Computed values

Task: estimate the HSE06 on r2SCAN geometries result for an O atom (bonded to 2 Ga and 1 Zn; 3.13 Å from the defect) at an O vacancy (charge +2; the missing O was bonded to 2 In and 1 Ga; nearest metals Ga at 1.7 Å, In at 2.5 Å, In at 2.7 Å, Zn at 3.1 Å and In at 3.4 Å) in InGaZnO4 (amorphous, low density, 4.75 g/cm³) (remark: such values missed their lab check; a learned potential made the glass; the sign means little, as η is near 1).
Answer: oxygen-17 quadrupolar coupling C_Q 5.65 MHz